{"compound": "bulk Ge (Fd-3m) containing Si_Ge defects at a site fraction of 1.56% (6.8×10²⁰ cm⁻³)", "system": "neutral dopants in a periodic supercell, undoped r2SCAN lattice parameters, without SOC, CBM taken at L", "method": "HSE06 on r²SCAN geometries", "remark": "not checked against measurements", "host-band free-carrier density normalised to the dopant density": 0.00, "calculated HOMO–LUMO gap of the doped supercell over the sampled k-points [eV]": 0.717}
{"compound": "NO adsorbed on Mo(110)-(2×1)-O with 0.5 ML O in threefold hollows", "system": "non-dissociative adsorption, θ = 0.89 nm⁻²", "method": "r²SCAN+rVV10", "remark": "a bond of the surface opens", "net atoms-in-molecules (Bader) charge on the adsorbate [e]": -1.22, "ΔΦ_ads [eV]": 0.33, "absolute Hirshfeld spin moment of the adsorbate [μB]": 0.00}